DFT results

HSE predicts that a (010) slab of Ag$_2$InSbS$_4$ (Pmn2$_1$) (Ag$_2$S$_2$-terminated, with Sb beneath, from the bulk band edges) has a VBM depth below vacuum of 6.27 eV.

r²SCAN gives a (100) slab of SnB$_4$S$_7$ (Pmn2$_1$) (BS$_2$-terminated, with S beneath, from the bulk band edges) a VBM depth below vacuum of 5.90 eV.

r²SCAN predicts that a (101) slab of La$_2$NbO$_5$ (I4/m) (O-terminated, with La beneath, from the bulk band edges) has a VBM depth below vacuum of 5.06 eV.

r²SCAN+rVV10 gives a (110) slab of spinel Y$_2$CdS$_4$ (Fd-3m) (terminated by a half-occupied layer of Y, with S beneath, from the bulk band edges) a VBM depth below vacuum of 5.58 eV.

r²SCAN gives a (001) slab of Na$_2$TmWO$_4$(PO$_4$) (Ibca) (terminated by 2 O, with W beneath, from the bulk band edges) (remark: 4f levels left out) a VBM depth below vacuum of 7.95 eV.

HSE predicts that a (100) slab of Bi$_2$SiO$_5$ (Cmc2$_1$) (terminated by a half-occupied layer of O, with Bi beneath, from the bulk band edges) has a VBM depth below vacuum of 4.37 eV.

HSE gives a (001) slab of anti-K2NiF4-type K$_4$OBr$_2$ (K-terminated, with Br beneath, from the bulk band edges) a VBM depth below vacuum of 3.28 eV.

HSE gives a (10-14) slab of MgPdO$_3$ (R3c) (O-terminated, with O and Pd beneath, from the bulk band edges) a VBM depth below vacuum of 9.46 eV.

HSE gives a (0001) slab of HgP$_2$ (R3m) (Hg-terminated, with P beneath, from the bulk band edges) a VBM depth below vacuum of 5.09 eV.

r²SCAN predicts that a (100) slab of Ba$_3$SrTi$_4$O$_{12}$ (I4mm) (terminated by a half-occupied layer of Ti$_4$O$_8$, with Ba$_3$SrO$_4$ beneath, from the bulk band edges) has a VBM depth below vacuum of 5.87 eV.

HSE predicts that a (10-2) slab of CuTi$_2$O$_2$(PO$_4$)$_2$ (P2$_1$/c) (O-terminated, with O and Ti beneath, from the bulk band edges) has a VBM depth below vacuum of 8.48 eV.

HSE gives a (110) slab of K$_2$CdPb (Cmcm) (K-terminated, with Pb beneath, from the bulk band edges) a VBM depth below vacuum of 2.26 eV.

HSE gives the (110) surface of Ba2SnS4 (P21/c) (ending in Ba over S, from the bulk band edges) a VBM depth below vacuum of 4.86 eV.

r²SCAN predicts that a (001) slab of monoclinic SrNb$_2$O$_6$ (terminated by 2 O, with Sr beneath, from the bulk band edges) has a VBM depth below vacuum of 6.86 eV.

HSE predicts that a (110) slab of Ba$_2$RuH$_6$ (Fm-3m) (terminated by 2 H, with Ba$_2$RuH$_2$ beneath, from the bulk band edges) has a VBM depth below vacuum of 4.53 eV.

HSE predicts that a (100) slab of tetragonal PdS (Pd-terminated, with 2 S beneath, from the bulk band edges) has a VBM depth below vacuum of 6.65 eV.